HSE06+D3(BJ) run on TiMo2Se6 [P3m1], -0.5% equibiaxial strain in (0001) finished: calculated band gap E_g = 0.00 eV
TPSS run on Sr3AsBi [Pmmn] finished: calculated band gap E_g = 0.75 eV
DFT-r2SCAN run on Ir2CuZn [P4mm], under uniaxial strain of -1.5% in the [100] direction finished: calculated band gap E_g = 0.00 eV
DFT-PBEsol run on LaYO3 [C2/m] finished: calculated band gap E_g = 3.90 eV
DFT-HSE06 run on fergusonite LuNbO4, under uniaxial strain of +1.6% in the [100] direction finished: calculated band gap E_g = 5.32 eV
HSE03 run on K3Na6As2P [Immm], +3% equibiaxial strain in (010) finished: calculated band gap E_g = 0.93 eV
DFT-HSE06 run on MnNi2Al3 [P4/mmm] finished: calculated band gap E_g = 0.00 eV
AM05 run on CrPd4Au [Pmmm] finished: calculated band gap E_g = 0.00 eV
HSE06+D3(BJ) run on ordered ZrSSe0.5Te0.5 [P3m1], biaxially strained by +1.5% in the (0001) plane, cell otherwise fixed finished: calculated band gap E_g = 0.00 eV
DFT-PBEsol run on V5Co [P4/mmm] finished: calculated band gap E_g = 0.00 eV
MS0 run on Pb2HgSnS4 [Pmm2] finished: calculated band gap E_g = 0.00 eV
DFT-HSE06 run on KIn3As2Te2 [P-4m2] finished: calculated band gap E_g = 0.89 eV